crystal & case & functional & net Hirshfeld charge on the Zn atom [e] & net Hirshfeld spin population at the Zn site \\
\hline
gaseous Zn(O2CH)2⁺ & doublet, rearranged, cation of: bis(formato)zinc & ωB97X-D3(BJ) & 0.82 & 0.00 \\